Computed values

| Crystal | Space group | System | Method | Remark | Result | observed |
|---|---|---|---|---|---|---|
| CsPrO2 | P63/mmc, hexagonal | - | r2SCAN | 4f moments left out | magnetic moment 0.0 μB/atom | - |
| HgGaSbTe | R3m, rhombohedral | - | r2SCAN+rVV10 | - | volume 31 Å³/atom | - |
| Ir3Si | I4/mcm, tetragonal | (112) slab | r2SCAN | - | work function 5.1 eV | - |
| delafossite CuGaO2 | R-3m | - | r2SCAN+rVV10 | - | formation energy -1.6 eV/atom | - |
| LiSr2CuAs2 | P-6m2, hexagonal | - | r2SCAN+rVV10 | - | formation energy -1.1 eV/atom | - |
| Na2Si2O5 | P21/c | - | r2SCAN | - | formation energy -2.7 eV/atom | formation enthalpy -2473.6 kJ/mol, or -2.8486 eV/atom (monoclinic, 298 K) |
| CsAl7Sb4As2Te2 | I-4m2, tetragonal | - | r2SCAN+rVV10 | - | magnetic moment 0.0 μB/atom | - |
| KSn2Ge3 | Amm2, orthorhombic | neutral K vacancy defect | r2SCAN | - | energy of a vacancy of the least electronegative element -0.16 eV; change of the net moment by a vacancy 0.00 μB | - |
| MgAu2SnO4 | C2/c, monoclinic | - | HSE06 | - | calculated band gap 1.4 eV | - |
| LuO(OH) | P21/m, monoclinic | - | r2SCAN | - | magnetic moment 0.0 μB/atom | - |
| In2GeTeSe | P3m1, trigonal | - | r2SCAN+rVV10 | - | magnetic moment 0.0 μB/atom | - |
| Li5GaAs2S | I-4m2, tetragonal | - | r2SCAN+rVV10 | - | formation energy -1.0 eV/atom | - |
| FeTaO4 | C2/m, monoclinic | - | r2SCAN+U | - | largest atomic moment 3.92 μB; magnetisation 0.00 T; lead of parallel spins over the best other order -79 meV per magnetic atom | FeTaO4 (P42/mnm): ordered moment 2.96 μB (for Fe, 77 K) |
| LaTa3W2MoS12 | P3, trigonal | - | HSE06 | - | calculated least direct gap 0.55 eV; calculated band gap with spin-orbit coupling 0.50 eV | - |
| Ca2Zn2As2Te | R-3m | - | HSE06+D3 | - | calculated band gap 1.3 eV | - |
| Ac2Pd2Pb | P4/mbm, tetragonal | - | r2SCAN | - | shear modulus 26 GPa; Young's modulus 70 GPa | - |